First-principles data

r²SCAN gives the (1 1 2) face of MnMoNb$_{4}$ (P4/mmm, #123) (spin polarisation off) a surface energy of 2.7 J/m².